Calculated properties

a-InGaZnO4 cooled at a rate of 270 × 10¹² K/s, O atom (bonded to 1 Ga and 2 Zn; 3.65 Å from the defect) at interstitial H (charge +1; as a hydroxyl; nearest metals Zn at 2.3 Å, In at 2.5 Å, Zn at 2.8 Å, In at 2.9 Å and Zn at 3.1 Å) / HSE06 on r2SCAN geometries (remark: such values missed their lab check; a learned potential made the glass) / nuclear quadrupole coupling constant C_Q of ¹⁷O: 5.05 MHz